DFT results

We ran DFT-r2SCAN on the (10-10) surface of Sr6SiSn2 (P-62m) (7.5 Å film) and found that its surface energy is 0.6 J/m². We ran DFT-r2SCAN on the (10-11) surface of Pt2PdIn4 (R-3m) (3.6 Å film) and found that its surface energy is 0.8 J/m². When a (11-20)-oriented trigonal Mg2 Se1 Te1 surface (P3m1, #156) (13.2 Å film) is calculated with DFT-HSE06, the surface energy is 0.3 J/m². When a (110)-oriented cubic Al1 Cr1 Hf1 Ru1 surface (F-43m, #216) (11.0 Å film) is calculated with MACE-MPA-0 (machine-learned potential), the surface energy is 1.8 J/m². When a (001)-oriented monoclinic Al2 O3 surface (C2/c, #15) (11.6 Å film) is calculated with optPBE-vdW (remark: doubtful: it includes the strain energy of another functional's geometry), the surface energy is 1.6 J/m². Experiment gives Al2 O3 (phase not stated) a mean surface energy of 0.905 J/m² (face). When a (100)-oriented stannite Cu<sub>2</sub>CdGeS<sub>4</sub> surface (13.6 Å film) is calculated with DFT (LDA) (remark: doubtful: it includes the strain energy of another functional's geometry), the surface energy is 1.1 J/m². We ran DFT-r2SCAN on the (10-10) surface of Fe2Co3Ge (P-3m1) (6.9 Å film) and found that its surface energy is 2.4 J/m². When the (11-20) surface of Pd2Ni2AgIn5 (P3m1) (6.6 Å film) is calculated with DFT-PBEsol, the surface energy is 1.1 J/m². We ran DFT-r2SCAN on a (11-20)-oriented rhombohedral Co1 F6 Os1 surface (R-3, #148) (5.2 Å film) (remark: doubtful: the reference from which the result counts may be unsound) and found that its surface energy is 0.8 J/m². We ran DFT (LDA) on a (010)-oriented orthorhombic Ag1 Sc1 Se2 surface (P2<sub>1</sub>2<sub>1</sub>2<sub>1</sub>, #19) (9.8 Å film) and found that its surface energy is 0.6 J/m². We ran DFT-HSE06 on a (110)-oriented orthorhombic Ga1 Nb1 O4 surface (Pnc2, #30) (8.5 Å film) and found that its surface energy is 1.1 J/m². When a (101)-oriented tetragonal Bi2 Co1 Ti4 surface (I4/mcm, #140) (8.7 Å film) is calculated with DFT (LDA) (remark: doubtful: it includes the strain energy of another functional's geometry), the surface energy is 1.8 J/m². We ran DFT-HSE06 on a (100)-oriented monoclinic Ni5 O8 surface (C2/m, #12) (9.0 Å film) (remark: not the ground state) and found that its surface energy is 0.6 J/m². We ran BEEF-vdW on a (010)-oriented monoclinic Ca3 Ni2 Sn4 surface (C2/m, #12) (6.8 Å film) (remark: doubtful: it includes the strain energy of another functional's geometry) and found that its surface energy is 0.8 J/m². We ran PET-MAD-S 1.6 (machine-learned potential) on a (110)-oriented orthorhombic In2 Pt5 surface (Cccm, #66) (11.9 Å film) and found that its surface energy is 1.3 J/m². We ran DFT-PBEsol on a (0001)-oriented hexagonal Ca3 N3 W1 surface (P6<sub>3</sub>/m, #176) (12.5 Å film) (remark: doubtful: the reference from which the result counts may be unsound) and found that its surface energy is 0.7 J/m². We ran DFT-PBEsol on a (11-20)-oriented rhombohedral Ag1 Bi6 Pt1 surface (R-3, #148) (3.5 Å film) and found that its surface energy is 0.5 J/m². When the (11-20) surface of SrMgIrO6 (P312) (5.2 Å film) is calculated with DFT-PBEsol, the surface energy is 0.7 J/m². We ran HSE12s on the (10-10) surface of Al5Si (P-62m) (4.2 Å film) (remark: doubtful: it includes the strain energy of another functional's geometry) and found that its surface energy is 1.0 J/m². We ran MS-PBEl on the (10-11) surface of Mg4Au2Sn (R-3m) (11.9 Å film) and found that its surface energy is 0.8 J/m². We ran PET-OMat-S (machine-learned potential) on the (110) surface of RuPtNiAl3 (P4mm) (6.4 Å film) and found that its surface energy is 1.6 J/m². We ran DFT-PBEsol on a (001)-oriented perovskite GdMnO<sub>3</sub> surface (10.6 Å film) (remark: not the ground state) and found that its surface energy is 1.2 J/m². We ran r²SCAN+rVV10 on a (100)-oriented alpha-Sr<sub>2</sub>VO<sub>4</sub> surface (I4/mmm, #139) (5.7 Å film) (remark: doubtful: it includes the strain energy of another functional's geometry) and found that its surface energy is 1.4 J/m². When a (100)-oriented tetragonal Cu2 Ru1 Ta1 surface (I4/mmm, #139) (3.6 Å film) is calculated with DFT-r2SCAN, the surface energy is 2.3 J/m².